Computed values

compound; space group; theory; E_f [eV per atom]; observed
Ac3Mg3Ni2Zn; P-62m; r2SCAN meta-GGA; -0.19; -
Ca3Al2P4; C2/c; r2SCAN meta-GGA; -1.19; -
CoGeMg; P4/nmm; r2SCAN meta-GGA; -0.21; -
Sr-åkermanite (MgO₇Si₂Sr₂); P4̄2₁m; r2SCAN meta-GGA; -3.25; formation enthalpy -921.74 kcal/mol (298 K)
CaLaI5; P2/m; r2SCAN+rVV10; -1.72; -
PRuSr; P4/nmm; r2SCAN+rVV10; -0.94; -
B2 RhY; -; DFT (PBE); -0.83; formation enthalpy -152 kJ/mol (298 K, high temperature calorimetry)
Al₆BaSr; Pmm2; r2SCAN meta-GGA; -0.26; -
rock-salt GdP; -; r2SCAN meta-GGA; -1.79; -
GdCuSi; P-6m2; r2SCAN meta-GGA; -0.67; -
CaPtAl4Si2; P4/mmm; r2SCAN meta-GGA; -0.60; -
defect chalcopyrite CdGa₂Se₄; -; r2SCAN+rVV10; -0.73; -